Calculated properties

antifluorite Mg2C, (110) facet, slab thickness = 3.8 Å; PBEsol+D3(BJ) (remark: doubtful: it includes the strain energy of another functional's geometry); surface formation energy: 1.65 J m⁻²
wurtzite CdO (space group P6_3mc), (10-10) facet, slab thickness = 12.6 Å; DFT (LDA); surface formation energy: 0.96 J m⁻²; vs measured: CdO (Fm-3m): mean surface energy 0.5 J/m² (rough surface enthalpy from heat of dissolution of powder, heat of solution calorimetry)
KCaBiI6 (potassium calcium bismuth iodide) (space group P312), (11-20) facet, slab thickness = 3.9 Å; DFT-PBEsol; surface formation energy: 0.17 J m⁻²
Zr2Ta3Ge4 (space group P21/c), (010) surface, 13.9 Å film; r²SCAN+SOC (remark: doubtful: it includes the strain energy of another functional's geometry); surface formation energy: 2.20 J m⁻²
Mg2SSe (space group Pmmn), (100) facet, slab thickness = 5.6 Å; DFT-r2SCAN; surface formation energy: 1.06 J m⁻²
Ag3O4 (silver oxide) (space group P2_1/c), (010) facet, slab thickness = 4.6 Å; vdW-DF-C09; surface formation energy: 1.20 J m⁻²
MgVGe (magnesium vanadium germanide) (space group P4/nmm), (100) facet, slab thickness = 7.6 Å; DFT-HSE06 (remark: doubtful: it includes the strain energy of another functional's geometry); surface formation energy: 1.59 J m⁻²
Ruddlesden-Popper Rb3Cd2Cl7, (001) facet, slab thickness = 13.1 Å; DFT (LDA); surface formation energy: 0.15 J m⁻²
brookite (TiO2), (010) facet, slab thickness = 4.6 Å; SevenNet-l3i5 (machine-learned potential); surface formation energy: 0.58 J m⁻²; vs measured: TiO2 (brookite, Pbca): mean surface energy 1 J/m² (calorimetry)
Fe3Co5 (space group P3m1), (11-20) surface, 6.1 Å film; MEAM (force field); surface formation energy: 2.21 J m⁻²
CeS2 (cerium sulfide) (space group P4/nmm), (100) facet, slab thickness = 4.0 Å; BEEF-vdW (remark: doubtful: it includes the strain energy of another functional's geometry); surface formation energy: 0.14 J m⁻²
intermetallic CaAg2Zn2 (space group I4/mmm), (100) facet, slab thickness = 6.2 Å; DFT-r2SCAN; surface formation energy: 0.86 J m⁻²